Computed values

1. silicon-I, interstitial chlorine atom, chemical potentials referenced to the elemental phases: rev-vdW-DF2 with HSE06 band edges (remark: a lower state may be missing; not checked against measurements) midgap formation energy 1.79 eV, most stable charge state with the Fermi level at midgap 1 e
2. wurtzite cadmium sulfide, arsenic at the sulfur position, chemical potentials referenced to the elemental phases: r²SCAN+rVV10 with HSE06 band edges (remark: not checked against measurements) midgap formation energy 2.52 eV, most stable charge state with the Fermi level at midgap -1 e